r2SCAN+rVV10 on rev-vdW-DF2 geometries gives an ordered monolayer of the phosphonic acid C8H19O3P (R-PO(OH)2 → RPO3H* + ½ H2, R = octyl) on bare Co(0001) surface (Γ = 4.76 molecules nm⁻², 1/cell) (remark: not checked against measurements) a grafting energy per molecule from the vapour onto the ungrafted surface (favourable when negative) of -2.48 eV and a surface work function prior to functionalisation of 5.12 eV.